DFT results

When an isolated pair of neutral Al and Au atoms (lowest electronic state found, relative to the separate atoms) is calculated with scalar-relativistic Hartree-Fock (remark: not checked against measurements), the two-body interaction energy at 2 Å separation is -0.300 eV.

We ran scalar-relativistic PBE0 on a neutral O atom interacting with a neutral Kr atom in vacuum (lowest electronic state found, relative to the separate atoms) (remark: not checked against measurements) and found that its two-body interaction energy at 0.45 Å separation is 824.9 eV, its two-body interaction energy at 0.5 Å separation is 612.2 eV, its two-body interaction energy at 0.6 Å separation is 357.2 eV, its two-body interaction energy at 0.7 Å separation is 214.3 eV, its two-body interaction energy at 0.8 Å separation is 126.6 eV and its two-body interaction energy at 0.9 Å separation is 73.69 eV.

When a neutral K atom interacting with a neutral Tl atom in vacuum (lowest electronic state found, relative to the separate atoms) is calculated with scalar-relativistic Hartree-Fock (remark: not checked against measurements), the two-body interaction energy at 0.3 Å separation is 8859.0 eV, the two-body interaction energy at 0.35 Å separation is 5975.7 eV, the two-body interaction energy at 0.4 Å separation is 4141.3 eV, the two-body interaction energy at 0.45 Å separation is 2942.3 eV, the two-body interaction energy at 0.5 Å separation is 2147.2 eV and the two-body interaction energy at 0.6 Å separation is 1225.9 eV.

When a neutral F atom interacting with a neutral Hg atom in vacuum (lowest electronic state found, relative to the separate atoms) is calculated with scalar-relativistic LDA (remark: not checked against measurements), the two-body interaction energy at 2 Å separation is -2.409 eV.

When an isolated neutral Xe–Xe atom pair (lowest electronic state found, relative to the separate atoms) is calculated with scalar-relativistic MP2 (remark: the same calculation in r2SCAN missed its lab check on noble gases' repulsion below 80 eV), the two-body interaction energy at 0.8 Å separation is 832.2 eV, the two-body interaction energy at 0.9 Å separation is 542.3 eV, the two-body interaction energy at 1 Å separation is 360.9 eV, the two-body interaction energy at 1.1 Å separation is 248.3 eV, the two-body interaction energy at 1.2 Å separation is 175.8 eV and the two-body interaction energy at 1.3 Å separation is 127.3 eV.

When a neutral He atom interacting with a neutral Mg atom in vacuum (lowest electronic state found, relative to the separate atoms) is calculated with scalar-relativistic CCSD(T) (remark: not checked against measurements), the two-body interaction energy at 2 Å separation is 0.719 eV, the two-body interaction energy at 2.2 Å separation is 0.488 eV, the two-body interaction energy at 2.4 Å separation is 0.325 eV, the two-body interaction energy at 2.6 Å separation is 0.211 eV, the two-body interaction energy at 2.8 Å separation is 0.134 eV and the two-body interaction energy at 3 Å separation is 0.083 eV.

When a neutral Mo atom interacting with a neutral Lu atom in vacuum (lowest electronic state found, relative to the separate atoms) is calculated with scalar-relativistic r2SCAN (remark: not checked against measurements), the two-body interaction energy at 0.8 Å separation is 584.6 eV, the two-body interaction energy at 0.9 Å separation is 347.1 eV, the two-body interaction energy at 1 Å separation is 207.9 eV, the two-body interaction energy at 1.1 Å separation is 126.2 eV, the two-body interaction energy at 1.2 Å separation is 77.43 eV and the two-body interaction energy at 1.3 Å separation is 47.64 eV.

When a neutral He atom interacting with a neutral Si atom in vacuum (lowest electronic state found, relative to the separate atoms) is calculated with scalar-relativistic CCSD(T) (remark: not checked against measurements), the two-body interaction energy at 0.6 Å separation is 66.65 eV, the two-body interaction energy at 0.7 Å separation is 39.59 eV, the two-body interaction energy at 0.8 Å separation is 23.73 eV, the two-body interaction energy at 0.9 Å separation is 14.40 eV, the two-body interaction energy at 1 Å separation is 8.899 eV and the two-body interaction energy at 1.1 Å separation is 5.641 eV.